ZrO2:Tb (Pca2₁, 12.5% cation-site substitution, 3.12% of O sites vacant for charge balance), stress-free, one quasi-random Zr28Tb4O62 cell, single domain, axis 1 the long one and 3 along the polarization as counted from fluorite by PBEsol (remark: not checked against measurements; a more distorted form of the stress-free polar phase is lower) => e33 piezoelectric coefficient -1.03 C/m², e31 piezoelectric coefficient -0.23 C/m², e32 piezoelectric coefficient -1.11 C/m², e15 piezoelectric coefficient 0.03 C/m², e24 piezoelectric coefficient 0.84 C/m²
polar Pca2₁ phase of Hf0.5Zr0.5O2 with 6.25 cat.% Mg and 12.5 cat.% Ta, stress-free, one quasi-random Hf13Zr13Ta4Mg2O64 cell, single domain, axis 1 the long one and 3 along the polarization as counted from fluorite by r2SCAN (remark: not checked against measurements) => e33 piezoelectric coefficient -1.50 C/m², e31 piezoelectric coefficient -2.51 C/m², e32 piezoelectric coefficient -1.75 C/m², e15 piezoelectric coefficient -0.36 C/m², e24 piezoelectric coefficient 0.64 C/m²
polar Pca2₁ phase of Hf0.5Zr0.5O2 with 6.25 cat.% Ge and 6.25 cat.% Ce, stress-free, one quasi-random Hf14Zr14Ge2Ce2O64 cell, single domain, axis 1 the long one and 3 along the polarization as counted from fluorite by HSE06 (remark: not checked against measurements) => e33 piezoelectric coefficient -1.76 C/m², e31 piezoelectric coefficient -2.42 C/m², e32 piezoelectric coefficient -1.71 C/m², e15 piezoelectric coefficient -0.59 C/m², e24 piezoelectric coefficient 0.97 C/m²
polar Pca2₁ phase of ZrO2 with 6.25 cat.% Ge and 6.25 cat.% Ti, stress-free, one quasi-random Zr28Ge2Ti2O64 cell, single domain, axis 1 the long one and 3 along the polarization as counted from fluorite by PBEsol (remark: not checked against measurements) => e33 piezoelectric coefficient -2.76 C/m², e31 piezoelectric coefficient -4.22 C/m², e32 piezoelectric coefficient -3.32 C/m², e15 piezoelectric coefficient -0.45 C/m², e24 piezoelectric coefficient 0.97 C/m²
polar orthorhombic (Pca21) HfO2 with Mg on 6.25% of the cation sites and W on 6.25% of the cation sites, stress-free, one quasi-random Hf28Mg2W2O64 cell, single domain, axis 1 the long one and 3 along the polarization as counted from fluorite by r2SCAN+rVV10 (remark: not checked against measurements) => e33 piezoelectric coefficient -1.47 C/m², e31 piezoelectric coefficient -2.06 C/m², e32 piezoelectric coefficient -1.48 C/m², e15 piezoelectric coefficient -0.32 C/m², e24 piezoelectric coefficient 0.64 C/m²
polar orthorhombic (Pca21) HfO2 with La on 3.12% of the cation sites and P on 3.12% of the cation sites, stress-free, one quasi-random Hf30LaPO64 cell, single domain, axis 1 the long one and 3 along the polarization as counted from fluorite by PBEsol (remark: not checked against measurements) => e33 piezoelectric coefficient -1.15 C/m², e31 piezoelectric coefficient -1.64 C/m², e32 piezoelectric coefficient -1.32 C/m², e15 piezoelectric coefficient -0.15 C/m², e24 piezoelectric coefficient 0.69 C/m²
HfO2:Pr (Pca2₁, 18.8% cation-site substitution, 4.69% of O sites vacant for charge balance), stress-free, one quasi-random Hf26Pr6O61 cell, single domain, axis 1 the long one and 3 along the polarization as counted from fluorite by PBEsol (remark: not checked against measurements; the polar phase is strongly distorted) => e33 piezoelectric coefficient -0.79 C/m², e31 piezoelectric coefficient -0.88 C/m², e32 piezoelectric coefficient -0.56 C/m², e15 piezoelectric coefficient 0.09 C/m², e24 piezoelectric coefficient 0.43 C/m²
GaN (wurtzite), Mg content 16.7% and Hf content 16.7% of cation sites, (0001) film at 0% biaxial strain, one quasi-random Ga32Mg8Hf8N48 cell, single domain by PBEsol (remark: not checked against measurements) => e33 piezoelectric coefficient 1.60 C/m², e31 piezoelectric coefficient -0.50 C/m², e15 piezoelectric coefficient -0.27 C/m², e31,f -1.23 C/m²
wurtzite Zn0.67Mg0.33O:La with 4.17% cation-site substitution and 2.08% of cation sites vacant for charge compensation, stress-free, one quasi-random Zn29Mg16La2O48 cell, single domain by r2SCAN+rVV10 (remark: not checked against measurements) => e33 piezoelectric coefficient 1.64 C/m², e31 piezoelectric coefficient -0.41 C/m², e15 piezoelectric coefficient -0.42 C/m², e31,f -1.33 C/m²
Hf0.75Zr0.25O2:Ca (Pca2₁, 3.12% cation-site substitution, 1.56% of O sites vacant for charge balance), stress-free, one quasi-random Hf23Zr8CaO63 cell, single domain, axis 1 the long one and 3 along the polarization as counted from fluorite by HSE06 (remark: not checked against measurements) => e33 piezoelectric coefficient -1.17 C/m², e31 piezoelectric coefficient -1.61 C/m², e32 piezoelectric coefficient -1.45 C/m², e15 piezoelectric coefficient -0.27 C/m², e24 piezoelectric coefficient 0.52 C/m²
polar Pca2₁ phase of Hf0.5Zr0.5O2 doped with C on 1.56% of anion sites and compensated by vacancies on 1.56% of O sites, stress-free, one quasi-random Hf16Zr16CO62 cell, single domain, axis 1 the long one and 3 along the polarization as counted from fluorite by r2SCAN (remark: not checked against measurements) => e33 piezoelectric coefficient -0.99 C/m², e31 piezoelectric coefficient -1.62 C/m², e32 piezoelectric coefficient -1.38 C/m², e15 piezoelectric coefficient -0.22 C/m², e24 piezoelectric coefficient 0.78 C/m²
polar Pca2₁ phase of HfO2 with 6.25 cat.% Y and 3.12 cat.% W, stress-free, one quasi-random Hf29Y2WO64 cell, single domain, axis 1 the long one and 3 along the polarization as counted from fluorite by PBEsol (remark: not checked against measurements) => e33 piezoelectric coefficient -1.38 C/m², e31 piezoelectric coefficient -1.69 C/m², e32 piezoelectric coefficient -1.45 C/m², e15 piezoelectric coefficient -0.23 C/m², e24 piezoelectric coefficient 0.69 C/m²
polar orthorhombic (Pca21) Hf0.5Zr0.5O2 with Ba on 3.12% of the cation sites and W on 3.12% of the cation sites, stress-free, one quasi-random Hf15Zr15BaWO64 cell, single domain, axis 1 the long one and 3 along the polarization as counted from fluorite by PBEsol (remark: not checked against measurements) => e33 piezoelectric coefficient -1.70 C/m², e31 piezoelectric coefficient -2.35 C/m², e32 piezoelectric coefficient -1.67 C/m², e15 piezoelectric coefficient -0.31 C/m², e24 piezoelectric coefficient 0.77 C/m²
HfO2:Ba (Pca2₁, 6.25% cation-site substitution, 3.12% of O sites vacant for charge balance), (111) film at +2% biaxial strain, one quasi-random Hf30Ba2O62 cell, single domain, axis 1 the long one and 3 along the polarization as counted from fluorite by r2SCAN+rVV10 (remark: not checked against measurements; functionals disagree widely) => e33 piezoelectric coefficient -1.30 C/m²
Mg/Hf co-substituted wurtzite-type AlN with cation fractions x_Mg = 25% and x_Hf = 25% and the dopants successively filling adjacent cation planes normal to [0001], stress-free, Al24Mg12Hf12N48 cell, single domain by r2SCAN+rVV10 (remark: not checked against measurements) => e33 piezoelectric coefficient 1.50 C/m², e31 piezoelectric coefficient -0.49 C/m², e15 piezoelectric coefficient -0.41 C/m², e31,f -1.23 C/m²
polar Pca2₁ phase of Hf0.5Zr0.5O2 with 3.12 cat.% Ca and 6.25 cat.% Ta, stress-free, one quasi-random Zr15Hf14Ta2CaO64 cell, single domain, axis 1 the long one and 3 along the polarization as counted from fluorite by HSE06 (remark: not checked against measurements) => e33 piezoelectric coefficient -1.31 C/m², e31 piezoelectric coefficient -2.04 C/m², e32 piezoelectric coefficient -1.59 C/m², e15 piezoelectric coefficient -0.30 C/m², e24 piezoelectric coefficient 0.64 C/m²
ZrO2:Tb (Pca2₁, 18.8% cation-site substitution, 4.69% of O sites vacant for charge balance), stress-free, one quasi-random Zr26Tb6O61 cell, single domain, axis 1 the long one and 3 along the polarization as counted from fluorite by PBEsol (remark: not checked against measurements; the polar phase is strongly distorted; a more distorted form of the stress-free polar phase is lower) => e33 piezoelectric coefficient -0.18 C/m², e31 piezoelectric coefficient 0.60 C/m², e32 piezoelectric coefficient -0.22 C/m², e15 piezoelectric coefficient 0.22 C/m², e24 piezoelectric coefficient 0.82 C/m²
polar Pca2₁ phase of HfO2 with 3.12 cat.% Si and 3.12 cat.% Ce, stress-free, one quasi-random Hf30SiCeO64 cell, single domain, axis 1 the long one and 3 along the polarization as counted from fluorite by r2SCAN (remark: not checked against measurements) => e33 piezoelectric coefficient -1.46 C/m², e31 piezoelectric coefficient -2.19 C/m², e32 piezoelectric coefficient -1.45 C/m², e15 piezoelectric coefficient -0.42 C/m², e24 piezoelectric coefficient 0.93 C/m²
Pca2₁ HfO2 with 3.12% Y on cation sites and 1.56% H on anion sites, stress-free, one quasi-random Hf31YO63H cell, single domain, axis 1 the long one and 3 along the polarization as counted from fluorite by r2SCAN+rVV10 (remark: not checked against measurements) => e33 piezoelectric coefficient -1.37 C/m², e31 piezoelectric coefficient -1.50 C/m², e32 piezoelectric coefficient -1.42 C/m², e15 piezoelectric coefficient -0.21 C/m², e24 piezoelectric coefficient 0.61 C/m²
polar orthorhombic (Pca21) HfO2 with Al on 3.12% of the cation sites and H on 1.56% of the anion sites, stress-free, one quasi-random Hf31AlO63H cell, single domain, axis 1 the long one and 3 along the polarization as counted from fluorite by r2SCAN+rVV10 (remark: not checked against measurements) => e33 piezoelectric coefficient -1.54 C/m², e31 piezoelectric coefficient -1.69 C/m², e32 piezoelectric coefficient -1.50 C/m², e15 piezoelectric coefficient -0.28 C/m², e24 piezoelectric coefficient 0.63 C/m²
GaN (wurtzite), Ca content 25% and Nb content 12.5% of cation sites, stress-free, one quasi-random Ga30Ca12Nb6N48 cell, single domain by r2SCAN (remark: not checked against measurements; functionals disagree widely) => e33 piezoelectric coefficient -0.07 C/m²
polar orthorhombic (Pca21) ZrO2 with Y on 6.25% of the cation sites and W on 3.12% of the cation sites, stress-free, one quasi-random Zr29Y2WO64 cell, single domain, axis 1 the long one and 3 along the polarization as counted from fluorite by r2SCAN+rVV10 (remark: not checked against measurements) => e33 piezoelectric coefficient -1.75 C/m², e31 piezoelectric coefficient -1.90 C/m², e32 piezoelectric coefficient -1.95 C/m², e15 piezoelectric coefficient -0.26 C/m², e24 piezoelectric coefficient 0.73 C/m²
Hf0.5Zr0.5O2:Zn (Pca2₁, 3.12% cation-site substitution, 1.56% of O sites vacant for charge balance), (111) film at +2% biaxial strain, one quasi-random Zr16Hf15ZnO63 cell, single domain, axis 1 the long one and 3 along the polarization as counted from fluorite by LDA (remark: not checked against measurements) => e33 piezoelectric coefficient -1.17 C/m², e31 piezoelectric coefficient -1.44 C/m², e32 piezoelectric coefficient -1.60 C/m², e15 piezoelectric coefficient -0.15 C/m², e24 piezoelectric coefficient 0.86 C/m²
polar Pca2₁ phase of Hf0.5Zr0.5O2 with 9.38 cat.% Sc and 9.38 cat.% V, stress-free, one quasi-random Hf13Zr13Sc3V3O64 cell, single domain, axis 1 the long one and 3 along the polarization as counted from fluorite by LDA (remark: not checked against measurements; functionals disagree widely) => e33 piezoelectric coefficient -1.63 C/m²
polar orthorhombic (Pca21) HfO2 with La on 6.25% of the cation sites and P on 6.25% of the cation sites, stress-free, one quasi-random Hf28La2P2O64 cell, single domain, axis 1 the long one and 3 along the polarization as counted from fluorite by r2SCAN (remark: not checked against measurements) => e33 piezoelectric coefficient -2.07 C/m², e31 piezoelectric coefficient -2.09 C/m², e32 piezoelectric coefficient -1.90 C/m², e15 piezoelectric coefficient 0.21 C/m², e24 piezoelectric coefficient -0.08 C/m²
GaN (wurtzite), Li content 4.17% and Ta content 4.17% of cation sites, stress-free, one quasi-random Ga44Li2Ta2N48 cell, single domain by LDA (remark: not checked against measurements) => e33 piezoelectric coefficient 0.91 C/m², e31 piezoelectric coefficient -0.45 C/m², e15 piezoelectric coefficient -0.30 C/m², e31,f -0.70 C/m²
polar Pca2₁ phase of HfO2 with 6.25 cat.% Ca and 6.25 cat.% W, stress-free, one quasi-random Hf28Ca2W2O64 cell, single domain, axis 1 the long one and 3 along the polarization as counted from fluorite by LDA (remark: not checked against measurements) => e33 piezoelectric coefficient -1.48 C/m², e31 piezoelectric coefficient -1.44 C/m², e32 piezoelectric coefficient -1.34 C/m², e15 piezoelectric coefficient -0.15 C/m², e24 piezoelectric coefficient 0.72 C/m²
polar Pca2₁ phase of Hf0.5Zr0.5O2 doped with N on 3.12% of anion sites and compensated by vacancies on 1.56% of O sites, (001) film at -2% biaxial strain, one quasi-random Hf16Zr16O61N2 cell, single domain, axis 1 the long one and 3 along the polarization as counted from fluorite by LDA (remark: not checked against measurements; functionals disagree widely) => e33 piezoelectric coefficient -0.71 C/m²
polar Pca2₁ phase of Hf0.5Zr0.5O2 with 12.5 cat.% Sc and 6.25 cat.% Mo, stress-free, one quasi-random Hf13Zr13Sc4Mo2O64 cell, single domain, axis 1 the long one and 3 along the polarization as counted from fluorite by PBEsol (remark: not checked against measurements) => e33 piezoelectric coefficient -1.71 C/m², e31 piezoelectric coefficient -2.27 C/m², e32 piezoelectric coefficient -1.85 C/m², e15 piezoelectric coefficient -0.43 C/m², e24 piezoelectric coefficient 0.68 C/m²
Pca2_1 Hf0.5Zr0.5O2:(Al,Ti) with 6.25% Al and 3.12% Ti on the cation sublattice and 1.56% charge-compensating V_O on the O sublattice, stress-free, one quasi-random Zr15Hf14Al2TiO63 cell, single domain, axis 1 the long one and 3 along the polarization as counted from fluorite by PBEsol (remark: not checked against measurements) => e33 piezoelectric coefficient -1.38 C/m², e31 piezoelectric coefficient -1.66 C/m², e32 piezoelectric coefficient -1.59 C/m², e15 piezoelectric coefficient -0.26 C/m², e24 piezoelectric coefficient 0.97 C/m²
Pca2₁ HfO2 with 12.5% Gd on cation sites and 6.25% F on anion sites, stress-free, one quasi-random Hf28Gd4O60F4 cell, single domain, axis 1 the long one and 3 along the polarization as counted from fluorite by LDA (remark: not checked against measurements) => e33 piezoelectric coefficient -1.30 C/m², e31 piezoelectric coefficient -0.84 C/m², e32 piezoelectric coefficient -1.09 C/m², e15 piezoelectric coefficient -0.06 C/m², e24 piezoelectric coefficient 0.72 C/m²
polar orthorhombic Pca2_1 phase of HfO2 with 12.5% of its cations replaced by La plane by plane in adjacent planes normal to its a axis and 3.12% of its O sites vacant for charge compensation, stress-free, Hf28La4O62 cell, single domain, axis 1 the long one and 3 along the polarization as counted from fluorite by r2SCAN+rVV10 (remark: not checked against measurements) => e33 piezoelectric coefficient -0.69 C/m², e31 piezoelectric coefficient -0.66 C/m², e32 piezoelectric coefficient -0.80 C/m², e15 piezoelectric coefficient 0.01 C/m², e24 piezoelectric coefficient 0.78 C/m²